First-principles data

| crystal | symmetry | system | method | remark | emission width at 0 K (electron capture at charge 0) [eV] | emission width at 0 K (hole capture at charge -1) [eV] |
|---|---|---|---|---|---|---|
| indium gallium zinc oxide | P2/m, monoclinic | Ga-site Hg, no cation disorder, net spin moment per supercell 1 μB in charge state 0 and 0 μB in charge state -1 | DD-r2SCAN | such values missed their lab check | 0.47 | 0.42 |